When β-Ga2O3 ((001) biaxial strain, ε = +2%) is calculated with r2SCAN, the ε(0) is 11.4. In the lab, unstrained Ga2O3 (β, C2/m) shows a static permittivity of 10.2 (297 K, at 5 to 500 kHz).
When tetragonal Cu1 Ge1 In1 S4 in I-4, tetragonal ((100) biaxial strain, ε∥ = +3%, ε⊥ = 0) is calculated with PBEsol (remark: doubtful), the ε(0) is 10.9.
When NaAlSe2 in C2 (+1.2% uniaxial strain along [010]) is calculated with r2SCAN, the ε(0) is 4.5.
When tetragonal Be1 Ge1 K2 Te4 in I-4, tetragonal ((001) biaxial strain, ε = +2%) is calculated with PBEsol, the ε(0) is 14.7.
We ran r²SCAN+D3(BJ)-ATM on orthorhombic Al3 As3 In1 P1 in Pmm2, orthorhombic (under 4 GPa pressure) and found that its ε(0) is 10.5.
We ran r2SCAN on rhombohedral Al1 Bi1 Li1 O6 Sc1 in R3, rhombohedral (ε = +3% along [1-100], all other strain components zero) and found that its ε(0) is 15.6.
We ran PBEsol on Na2PdH6 in Fm-3m (+2% uniaxial strain along [001]) and found that its ε(0) is 7.7.
When monoclinic Cs1 F4 O2 Os1 Rb1 in Cm, monoclinic ((001) biaxial strain, ε = +3%) is calculated with PBEsol (remark: doubtful), the ε(0) is 12.4.
We ran PBEsol on 8H-ZnS in P63mc and found that its ε(0) is 9.0. Measurements on ZnS (phase not stated) find a static permittivity of 8.3 (300 K).
We ran PBEsol on hexagonal La1 Lu1 O3 in P-6m2, hexagonal and found that its ε(0) is 14.2. When La1 Lu1 O3 (perovskite, Pnma) is measured, the static permittivity is 22 (single crystal).
We ran PBEsol on monoclinic Al2 As2 In1 P1 in Cm, monoclinic (remark: doubtful) and found that its ε(0) is 12.7.
When trigonal As1 Ba1 Bi1 O6 in P312, trigonal is calculated with PBEsol, the ε(0) is 12.6.
We ran r2SCAN on Ta2O5 in Pmmn (remark: doubtful: two programs disagree under PBEsol) and found that its ε(0) is 39.4. As measured, Ta2O5 (phase not stated) has a static permittivity of 25 (bulk material).
When cubic H6 Ir1 Li1 Sr1 in F-43m, cubic is calculated with PBEsol, the ε(0) is 15.1.
We ran r2SCAN on orthorhombic Ba2 Ca1 F6 in Immm, orthorhombic and found that its ε(0) is 8.9.
We ran PBEsol on rhombohedral Ba1 F6 Pb1 in R-3, rhombohedral and found that its ε(0) is 11.5.